Computed values

SnIn3 [I4/mmm], Ga_Sn, 1 out of 8 | r2SCAN (remark: doubtful) | electronic density of states near the Fermi level (within about 0.4 eV) 0.395 states/eV per atom